DFT-HSE06 predicts that O on B's site beside Cl on N's site in free-standing monolayer h-BN has a q at EF = E_VBM + Eg/2 of 0.00 e, an upper end of the range of stable charges of 1 e and a stable charge state, min. of -1 e. rev-vdW-DF2 gives In on Mo's site in free-standing monolayer 2H-MoS2 a q at EF = E_VBM + Eg/2 of 0.00 e. dielectric-dependent range-separated hybrid r2SCAN gives palladium atom replacing selenium in a free-standing 2H-WSe2 monolayer a q at EF = E_VBM + Eg/2 of 0.00 e, an upper end of the range of stable charges of 0.00 e and a stable charge state, min. of -1 e. rev-vdW-DF2 gives isolated chromium adatom on an unsupported 2H-WS2 monolayer a q at EF = E_VBM + Eg/2 of 1 e. rev-vdW-DF2 predicts that 1T-ZrS2 (monolayer, free-standing), defect: S adatom has a q at EF = E_VBM + Eg/2 of 0.00 e. DFT-HSE06 predicts that In-substitutional Na in freestanding ML InSe (remark: a charge is only barely stable; a further charge may be stable) has a q at EF = E_VBM + Eg/2 of 0.00 e, an upper end of the range of stable charges of 2 e and a stable charge state, min. of -2 e. dielectric-dependent range-separated hybrid r2SCAN predicts that an adatom of Na on free-standing monolayer 1T-HfS2 has a q at EF = E_VBM + Eg/2 of 1 e, an upper end of the range of stable charges of 1 e and a stable charge state, min. of 0.00 e. DFT-HSE06 predicts that Ir_Pd in free-standing monolayer penta-PdSe2 has a q at EF = E_VBM + Eg/2 of 0.00 e, an upper end of the range of stable charges of 0.00 e and a stable charge state, min. of -1 e. DFT-HSE06 gives 1T-PtSe2 (monolayer, free-standing), defect: O adatom a q at EF = E_VBM + Eg/2 of 0.00 e and a q of the only stable charge state of 0.00 e. r2SCAN+rVV10 gives Nb on Ti's site in free-standing monolayer TiS3 a q at EF = E_VBM + Eg/2 of 0.00 e. DFT-HSE06 predicts that vanadium on W's site in free-standing monolayer 2H-WTe2 has a q at EF = E_VBM + Eg/2 of -1 e, an upper end of the range of stable charges of 0.00 e and a stable charge state, min. of -1 e. r2SCAN+rVV10 gives S substituting for Se in free-standing monolayer 1T-HfSe2 a q at EF = E_VBM + Eg/2 of 0.00 e. dielectric-dependent range-separated hybrid r2SCAN predicts that yttrium atom replacing selenium in a free-standing 2H-MoSe2 monolayer has a q at EF = E_VBM + Eg/2 of 0.00 e, an upper end of the range of stable charges of 1 e and a stable charge state, min. of -1 e. rev-vdW-DF2 gives titanium atom replacing molybdenum in a free-standing 2H-MoTe2 monolayer a q at EF = E_VBM + Eg/2 of -1 e. dielectric-dependent range-separated hybrid r2SCAN predicts that Cl adatom on free-standing monolayer GaS has a q at EF = E_VBM + Eg/2 of 0.00 e, an upper end of the range of stable charges of 1 e and a stable charge state, min. of -1 e. DFT-HSE06 predicts that P on As's site in free-standing monolayer arsenene (buckled honeycomb) has a q at EF = E_VBM + Eg/2 of 0.00 e and a q of the only stable charge state of 0.00 e.